Computed values

Compound & Space group & Functional & Remark & Formation energy [eV per atom] \\
\hline
ordered In$_{0.75}$Ga$_{0.25}$ & Cmmm & DFT-PBEsol & - & 0.02 \\
ordered Hf$_{0.5}$Zr$_{0.5}$N & P-3m1 & LAK & doubtful: it includes the strain energy of another functional's geometry & -1.79 \\